DFT results

According to r²SCAN+rVV10, CuAuTe4 in P2/c has a G of 26 GPa and a Young's modulus of 65 GPa.
According to HSE06, KGa(CN2)2 in C2/m, #12 has a computed band gap of 3.73 eV.
According to PBEsol, CsPbBr2Cl in Pnma has a density ρ of 4.76 g/cm³.
At the PBE level, elpasolite Rb2NaScF6 shows a net magnetization of 0.00 μ_B/atom.
According to PBE, UNb3B6 in Amm2 has a net magnetization of 0.00 μ_B/atom.
According to PBE, the thulium nickel silicide TmNi2Si2 in I4/mmm, #139 has a density ρ of 7.72 g/cm³, an energy relative to competing phases of -68 meV per atom and a density of states at the Fermi level of 0.63 per eV per atom.
According to r2SCAN, MnRu2S6 in Pnnm has a volume of 15.0 Å3/atom.
At the r2SCAN level, Li2PdPb in F-43m shows a ΔEf of -0.47 eV per atom.
According to r2SCAN, LiBaBi intermetallic in P4/nmm, #129 has a ΔEf of -1.03 eV per atom.
According to r²SCAN+U, the magnesium manganese iron oxide MgMnFeO4 in Imma, #74 has a density ρ of 4.35 g/cm³ and an energy relative to competing phases of 45 meV per atom.
At the r2SCAN level, the gallium ruthenium oxide GaRuO4 in I4_1md, #109 shows a density ρ of 6.30 g/cm³ and a cohesive energy of 4.88 eV per atom.
According to r²SCAN+U, LiCrSiO4 in Imma has a volume of 9.2 Å3/atom.